ZrTi₃O₂S₂ [P3m1] by optB88-vdW => volume 13.0 Å³ per atom
WAs₂ [C2/m], +3% uniaxial strain along [010], other dimensions held by r²SCAN (remark: without LO-TO splitting) => top optical phonon 279 cm⁻¹
In4AsSb3 [P3m1] by DFT-LDA => calculated band gap 0.00 eV
YGaAlAs₃ [C222₁] by GGA-PBEsol => volume 25.9 Å³ per atom